DFT results

Crystal & Space group & Case & Theory & Remark & Position of the highest occupied 4f level (r2SCAN+U) [eV] & Lowest-lying empty 4f level position calculated with r2SCAN + Hubbard U [eV] \\
\hline
Ca2ErTaO6 & Pc & U: 5, valence: 3 & r2SCAN+U, with Er³⁺ and U = 5 eV & - & -2.8 & 5.6 \\
CeNdAl2O6 & R32 & U: 5, valence: 3, element: Ce & r2SCAN+U, with Ce³⁺ and U = 5 eV & with that U on Ce alone & 0.1 & 5.9 \\
Sm4Cd2PdPtO12 & P-1, No. 2 & U: 5, valence: 3 & r2SCAN+U, with Sm³⁺ and U = 5 eV & - & -4.0 & 2.1 \\
monoclinic Eu$_{2}$Te$_{4}$O$_{11}$ & C2/c & U: 5, valence: 3 & r2SCAN+U, with Eu³⁺ and U = 5 eV & - & -4.0 & 1.7 \\